Computed values

| formula | system | functional | remark | result |
|---|---|---|---|---|
| H at an interstitial site in low-density amorphous InGaZnO4, ρ = 5.24 g cm⁻³ | averaged across sites | HSE06 + transition-state theory with r²SCAN prefactors | a learned potential made the glass; not checked against measurements; in r2SCAN it would probably ionise first at some sites | log₁₀ Γ (Γ in s⁻¹), minimum-barrier H hop between metal sites, charge -1, T = 100 °C 3.5; log₁₀ Γ (Γ in s⁻¹), minimum-barrier H hop between metal sites, charge -1, T = 250 °C 6.2; log₁₀ Γ (Γ in s⁻¹), minimum-barrier H hop between metal sites, charge -1, T = 400 °C 7.7 |
| O vacancy occupied by two H in amorphous Ga-Zn oxide with Ga:Zn = 1:1 | averaged across sites | HSE06 + transition-state theory with r²SCAN prefactors | a learned potential made the glass; not checked against measurements | log₁₀(k/s⁻¹), 2 M–H → H2 via the lowest barrier, charge state 0, 100 °C -5.0; log₁₀(k/s⁻¹), 2 M–H → H2 via the lowest barrier, charge state 0, 250 °C 0.3; log₁₀(k/s⁻¹), 2 M–H → H2 via the lowest barrier, charge state 0, 400 °C 3.3 |
| O vacancy that has trapped two H in amorphous In–Ga–Zn oxide of composition In:Ga:Zn = 3:1:2 | averaged across sites | HSE06 + transition-state theory with r²SCAN prefactors | a learned potential made the glass; not checked against measurements; in r2SCAN it would probably ionise first at some sites | log₁₀ Γ (Γ in s⁻¹), minimum-barrier H hop between metal sites, charge 0, T = 100 °C 2.7; log₁₀ Γ (Γ in s⁻¹), minimum-barrier H hop between metal sites, charge 0, T = 250 °C 5.5; log₁₀ Γ (Γ in s⁻¹), minimum-barrier H hop between metal sites, charge 0, T = 400 °C 7.1 |
| O vacancy occupied by two H in amorphous In-Zn oxide with In:Zn = 1:5 | averaged across sites | HISS + transition-state theory with r²SCAN prefactors | a learned potential made the glass; not checked against measurements; in r2SCAN it would probably ionise first at some sites; a larger cell would probably lower r2SCAN's barrier at most sites | log₁₀(k/s⁻¹), 2 M–H → H2 via the lowest barrier, charge state 0, 100 °C -8.0; log₁₀(k/s⁻¹), 2 M–H → H2 via the lowest barrier, charge state 0, 250 °C -1.8; log₁₀(k/s⁻¹), 2 M–H → H2 via the lowest barrier, charge state 0, 400 °C 1.7 |
| an interstitial H2 molecule in amorphous Ga-Zn oxide (Ga:Zn = 1:5) | mean over sites beside voids | DD-PBE0 + transition-state theory with r²SCAN prefactors | a learned potential made the glass; not checked against measurements | log10 of the lowest-barrier hop rate per second for H2 migration, charge 0, at 100 °C 1.0; log10 of the lowest-barrier hop rate per second for H2 migration, charge 0, at 250 °C 4.3; log10 of the lowest-barrier hop rate per second for H2 migration, charge 0, at 400 °C 6.0 |
| interstitial H2 molecule in amorphous In-Ga-Zn oxide (In:Ga:Zn = 5:1:3) | averaged over sites bordering voids | HSE06 + transition-state theory with r²SCAN prefactors | a learned potential made the glass; not checked against measurements | log10 of the lowest-barrier hop rate per second, H2 → H on metal + hydroxyl, charge 0, 100 °C 7.4; log10 of the lowest-barrier hop rate per second, H2 → H on metal + hydroxyl, charge 0, 250 °C 8.8; log10 of the lowest-barrier hop rate per second, H2 → H on metal + hydroxyl, charge 0, 400 °C 9.5 |
| substitutional hydrogen on an oxygen site, H_O, in amorphous indium gallium zinc oxide (In:Ga:Zn = 2:3:1) | averaged across sites | HSE06 + transition-state theory with r²SCAN prefactors | a learned potential made the glass; not checked against measurements; in r2SCAN it would probably ionise first at some sites | log₁₀ Γ (Γ in s⁻¹), minimum-barrier hop from metal-bonded H to hydroxyl, charge +1, T = 100 °C -3.2; log₁₀ Γ (Γ in s⁻¹), minimum-barrier hop from metal-bonded H to hydroxyl, charge +1, T = 250 °C 1.4; log₁₀ Γ (Γ in s⁻¹), minimum-barrier hop from metal-bonded H to hydroxyl, charge +1, T = 400 °C 4.1 |
| molecular H2 interstitial defect in amorphous GaZnO (Ga/Zn = 2/1) | averaged over sites bordering voids | r²SCAN + transition-state theory | a learned potential made the glass; not checked against measurements | log10 of the lowest-barrier hop rate per second, H2 → H on metal + hydroxyl, charge 0, 100 °C 2.6; log10 of the lowest-barrier hop rate per second, H2 → H on metal + hydroxyl, charge 0, 250 °C 5.2; log10 of the lowest-barrier hop rate per second, H2 → H on metal + hydroxyl, charge 0, 400 °C 6.6 |
| H interstitial in 1:3:6 (In:Ga:Zn) amorphous In-Ga-Zn oxide | averaged across sites | DD-PBE0 + transition-state theory with r²SCAN prefactors | a learned potential made the glass; not checked against measurements | log10 k_hop(100 °C) in s⁻¹, minimum-E_a H⁺ transfer to a neighbouring O, defect charge +1 4.3; log10 k_hop(250 °C) in s⁻¹, minimum-E_a H⁺ transfer to a neighbouring O, defect charge +1 6.8; log10 k_hop(400 °C) in s⁻¹, minimum-E_a H⁺ transfer to a neighbouring O, defect charge +1 8.2 |
| O vacancy capturing one H in amorphous Ga-Zn-O (Ga:Zn = 1:2) | averaged across sites | DD-PBE0 + transition-state theory with r²SCAN prefactors | a learned potential made the glass; not checked against measurements | log₁₀ Γ (Γ in s⁻¹), minimum-barrier hop from metal-bonded H to hydroxyl, charge +1, T = 100 °C -4.4; log₁₀ Γ (Γ in s⁻¹), minimum-barrier hop from metal-bonded H to hydroxyl, charge +1, T = 250 °C 0.6; log₁₀ Γ (Γ in s⁻¹), minimum-barrier hop from metal-bonded H to hydroxyl, charge +1, T = 400 °C 3.4 |
| oxygen vacancy in amorphous In–Ga–Zn–O (In:Ga:Zn = 2:1:2) | averaged across sites | HISS + transition-state theory with r²SCAN prefactors | a learned potential made the glass; not checked against measurements | log₁₀ Γ_v (Γ_v in s⁻¹), minimum-barrier vacancy hop, charge +2, T = 100 °C 4.2; log₁₀ Γ_v (Γ_v in s⁻¹), minimum-barrier vacancy hop, charge +2, T = 250 °C 6.8; log₁₀ Γ_v (Γ_v in s⁻¹), minimum-barrier vacancy hop, charge +2, T = 400 °C 8.2 |
| an O vacancy in amorphous In-Ga-Zn oxide (In:Ga:Zn = 2:1:1) | mean over sites | HISS + transition-state theory with r²SCAN prefactors | a learned potential made the glass; not checked against measurements | log₁₀ Γ_v (Γ_v in s⁻¹), minimum-barrier vacancy hop, charge +2, T = 100 °C 3.7; log₁₀ Γ_v (Γ_v in s⁻¹), minimum-barrier vacancy hop, charge +2, T = 250 °C 6.1; log₁₀ Γ_v (Γ_v in s⁻¹), minimum-barrier vacancy hop, charge +2, T = 400 °C 7.6 |
| oxygen vacancy in amorphous In–Ga–Zn–O (In:Ga:Zn = 3:2:1) | averaged across sites | HISS + transition-state theory with r²SCAN prefactors | a learned potential made the glass; not checked against measurements | log₁₀ Γ_v (Γ_v in s⁻¹), minimum-barrier vacancy hop, charge +2, T = 100 °C 3.9; log₁₀ Γ_v (Γ_v in s⁻¹), minimum-barrier vacancy hop, charge +2, T = 250 °C 6.3; log₁₀ Γ_v (Γ_v in s⁻¹), minimum-barrier vacancy hop, charge +2, T = 400 °C 7.9 |
| O vacancy that has trapped two H in amorphous In–Ga–Zn oxide of composition In:Ga:Zn = 5:1:6 | averaged across sites | HSE06 (relaxed in HSE06) + transition-state theory with r²SCAN prefactors | a learned potential made the glass; not checked against measurements | log₁₀ Γ (Γ in s⁻¹), minimum-barrier H hop between metal sites, charge 0, T = 100 °C 3.6; log₁₀ Γ (Γ in s⁻¹), minimum-barrier H hop between metal sites, charge 0, T = 250 °C 6.3; log₁₀ Γ (Γ in s⁻¹), minimum-barrier H hop between metal sites, charge 0, T = 400 °C 7.8 |
| oxygen vacancy in amorphous In–Ga–Zn–O (In:Ga:Zn = 1:2:1) | averaged across sites | DD-PBE0 + transition-state theory with r²SCAN prefactors | a learned potential made the glass; not checked against measurements | log₁₀ Γ_v (Γ_v in s⁻¹), minimum-barrier vacancy hop, charge +2, T = 100 °C 5.0; log₁₀ Γ_v (Γ_v in s⁻¹), minimum-barrier vacancy hop, charge +2, T = 250 °C 7.2; log₁₀ Γ_v (Γ_v in s⁻¹), minimum-barrier vacancy hop, charge +2, T = 400 °C 8.5 |
| interstitial H2 molecule in amorphous In-Ga-Zn oxide (In:Ga:Zn = 2:1:3) | averaged over sites bordering voids | DD-PBE0 + transition-state theory with r²SCAN prefactors | a learned potential made the glass; not checked against measurements | log10 of the lowest-barrier hop rate per second for H2 migration, charge 0, at 100 °C -1.7; log10 of the lowest-barrier hop rate per second for H2 migration, charge 0, at 250 °C 2.3; log10 of the lowest-barrier hop rate per second for H2 migration, charge 0, at 400 °C 4.6 |